{"formula": "Ba2Pd4InSn3", "sg": "P-4m2", "case": "neutral Pd vacancy (site 2 of 3), 30-atom cell", "xc": "r²SCAN", "density of states within about 0.4 eV of the Fermi energy [states/eV per atom]": 0.572}
{"formula": "PdAg3", "sg": "Pmmn", "case": "(100) surface, 11.6 Å film", "xc": "r²SCAN+SOC", "surface formation energy [J m-2]": 1.05}
{"formula": "Sr2Au3Al4Sb", "sg": "P-4m2", "xc": "r²SCAN", "density of states within about 0.4 eV of the Fermi energy [states/eV per atom]": 0.404}
{"formula": "NiFe₈", "sg": "I4/mmm, #139", "xc": "GGA-PBEsol", "ΔHf [eV/atom]": 0.03}
{"formula": "ordered SbTeSe₀.₂₅S₀.₇₅", "sg": "P1, #1", "xc": "PET-OMAD-S+D3(BJ) (machine-learned potential)", "Debye temperature ΘD from the average sound velocity [K]": 189.9}
{"formula": "BaPt2Ga2", "case": "(100) film, about 9 Å thick, with In for the outermost Ga", "xc": "r²SCAN", "density of states within about 0.2 eV of the Fermi energy [states/eV per atom]": 0.475}
{"formula": "GaZn₂Au", "case": "thin film exposing the (110) face, about 7 Å thick, with Ni for the outermost Au", "xc": "r²SCAN", "remark": "doubtful", "density of states within about 0.2 eV of the Fermi energy [states/eV per atom]": 0.442}
{"formula": "Mg2SnSiP4", "sg": "I-4", "xc": "DFT-LDA", "remark": "doubtful: it includes the strain energy of another functional's geometry", "ΔHf [eV/atom]": -0.34}
{"formula": "CdAg₂SiSeTe₃", "sg": "Cm, #8", "xc": "PET-OMat-S+D3(BJ) (machine-learned potential)", "ΔHf [eV/atom]": -0.14}
{"formula": "MnCrTi₂O₈", "sg": "Cm, #8", "xc": "HSE", "ΔHf [eV/atom]": -2.43}
{"formula": "SnGeSiO₆", "sg": "P312, #149", "case": "neutral oxygen self-interstitial, 27-atom cell", "xc": "r²SCAN", "greatest distance moved by any host atom [Å]": 0.701}
{"formula": "PtRhScMg", "sg": "F-43m, #216", "xc": "HSE", "calculated energy band gap [eV]": 0.00}
{"formula": "Sn₃HfS₂Se₆", "sg": "P2/m, #10", "case": "substitutional chlorine impurity at the sulfur site, 1 in 4", "xc": "r²SCAN+D3(BJ)", "unit-cell parameter a [Å]": 6.608, "unit cell dimension b [Å]": 3.784, "length of lattice vector c [Å]": 12.23, "average bond length at the dopant site (3 nearest neighbors) [Å]": 2.785, "ΔV/V (per-atom volumes) [%]": 0.491}
{"formula": "Hg₂GePbP₄", "sg": "I-4, #82", "xc": "MS1", "ΔHf [eV/atom]": 0.13}
{"formula": "Zn₆AgPt₅", "sg": "Cmmm, #65", "xc": "GGA-PBEsol", "density of states within about 0.4 eV of the Fermi energy [states/eV per atom]": 0.227, "GH [GPa]": 67.23, "VRH Young's modulus [GPa]": 180.1, "Poisson's ratio νH in the Hill approximation": 0.339, "isotropic aggregate VP [km s⁻¹]": 4.372, "transverse acoustic velocity vT in polycrystalline form [km s⁻¹]": 2.156}
{"formula": "Y₃Te₂Se", "sg": "I4/mmm, #139", "case": "(100) surface plane, 8.4 Å film", "xc": "GGA-PBEsol", "density of states within about 0.2 eV of the Fermi energy [states/eV per atom]": 0.752}